{"compound": "thorium orthogermanate", "space_group": "I4₁/amd", "method": "HSE06", "calculated energy band gap [eV]": 5.8}
{"compound": "Nb2CuC", "space_group": "P63/mmc", "method": "PBEsol", "atomic volume [A^3/atom]": 14}
{"compound": "TlSbSe₂", "space_group": "P1", "method": "r2SCAN with spin-orbit coupling", "uniaxial spin fraction at the CB edge (r2SCAN) [%]": 61, "spin splitting at the bottom of the conduction band with the r2SCAN meta-GGA [meV]": 10, "spin splitting at the top of the valence band with the r2SCAN meta-GGA [meV]": 84, "r2SCAN Rashba coefficient αR at the CBM [eV Å]": 0.19, "valley splitting energy at the top of the valence band with the r2SCAN meta-GGA [meV]": 84}
{"compound": "Y3Se2I2", "space_group": "R-3m", "method": "r2SCAN+rVV10", "minimum principal-axis plasma energy ħω_p,min [eV]": 0.94, "flat-surface solar absorptance [%]": 43, "LSPR quality factor −ε′/ε″ (λ = 633 nm)": 1.69, "reflectance at 633 nm [%]": 71, "light transmittance τv of a layer of thickness 10 nm under daylight illumination [%]": 80, "polarization-dependent reflectance difference (633 nm) [points]": 8}
{"compound": "PuCr₂B₆", "space_group": "Immm", "method": "r2SCAN", "magnetic moment [Bohr magnetons per atom]": 0.0}
{"compound": "LiGa₂Al₂", "space_group": "I4/mmm", "method": "PBEsol", "magnetic moment [Bohr magnetons per atom]": 0.0}
{"compound": "cadmium hydroxide bromide", "space_group": "R3m", "method": "at 0 K, r2SCAN+rVV10", "maximum clamped Pockels coefficient r^S [pm/V]": 8.05, "maximum clamped electro-optic figure of merit n³r [pm/V]": 56.8, "best-direction ratio of clamped n³r to the dielectric constant along the field [pm/V]": 8.30}
{"compound": "Li₅Ru₂Al₄", "space_group": "R3̄m", "method": "r2SCAN", "formation enthalpy [eV/atom]": -0.3}